{"formula": "β-BFe", "sg": "Pnma", "case": "biaxially strained by +2.4% in the (001) plane", "xc": "DFT-PBE", "first-shell B bond distance (max.) [Å]": 1.812, "lattice strain perpendicular to the (001) planes [%]": -1.687}
{"formula": "AlB5P6", "sg": "Amm2", "case": "at 4 GPa", "xc": "PBE+D3(BJ)", "first-shell B bond distance (max.) [Å]": 1.929, "ΔV/V0 [%]": -9.652}
{"formula": "tungsten boride WB4", "sg": "Immm", "xc": "DFT-PBEsol", "first-shell B bond distance (max.) [Å]": 1.934}
{"formula": "iron nickel boride FeNiB2", "sg": "Amm2", "case": "[010] axis strained uniaxially by +2.4%", "xc": "DFT (LDA)", "first-shell B bond distance (max.) [Å]": 2.121, "mean transverse strain ε_trans [%]": -0.802}
{"formula": "B2CSiZn", "sg": "Pmn21", "xc": "DFT-PBEsol", "first-shell B bond distance (max.) [Å]": 2.104}
{"formula": "β-MoB", "sg": "Cmcm", "xc": "DFT-r2SCAN", "first-shell B bond distance (max.) [Å]": 1.846}
{"formula": "iron nickel boride FeNiB", "sg": "Ima2", "case": "under an applied pressure of 8 GPa", "xc": "DFT-PBEsol", "first-shell B bond distance (max.) [Å]": 2.127, "ΔV/V0 [%]": -2.869}
{"formula": "B5N2P3", "sg": "Imm2", "case": "biaxially strained by +2% in the (010) plane", "xc": "DFT-PBE", "first-shell B bond distance (max.) [Å]": 1.955, "lattice strain perpendicular to the (010) planes [%]": -0.506}
{"formula": "AlB2N3", "sg": "Cmc21", "xc": "DFT-r2SCAN", "first-shell B bond distance (max.) [Å]": 1.642}
{"formula": "iron cobalt boride FeCoB2", "sg": "P21/m", "case": "[010] axis strained uniaxially by -0.75%", "xc": "DFT-PBE", "first-shell B bond distance (max.) [Å]": 1.810, "mean transverse strain ε_trans [%]": 0.279}
{"formula": "As4B2Ba3", "sg": "P212121", "xc": "DFT-PBEsol", "first-shell B bond distance (max.) [Å]": 1.874}
{"formula": "AsB3Sb2", "sg": "Imm2", "case": "biaxially strained by -1.5% in the (001) plane", "xc": "DFT-PBEsol", "first-shell B bond distance (max.) [Å]": 2.258, "lattice strain perpendicular to the (001) planes [%]": 0.911}